- w-aluminum nitride, zinc substitutional on aluminum neighboring a titanium substitutional on aluminum, charge -1, spin 1/2, about Cs symmetry, nucleus: Al with 4 N at 1.86 to 1.89 Å, 3.01 Å from the atom with the most spin, mean of 2 alike: HSE06 (remark: the isotropic part lacks core polarization) ²⁷Al principal hyperfine constant Aii (smallest in magnitude) 12.7 MHz, intermediate-magnitude principal component of A(²⁷Al) 13.5 MHz, largest-magnitude principal component of A(²⁷Al) 15.3 MHz
- α-alumina, platinum substitutional on aluminum, charge -1, spin 1, about C3 symmetry, nucleus: Al with 6 O at 1.89 to 1.95 Å, 2.71 Å from the atom with the most spin: HSE06 (remark: the isotropic part lacks core polarization) ²⁷Al principal hyperfine constant Aii (smallest in magnitude) -1.95 MHz, intermediate-magnitude principal component of A(²⁷Al) -3.94 MHz, largest-magnitude principal component of A(²⁷Al) -3.94 MHz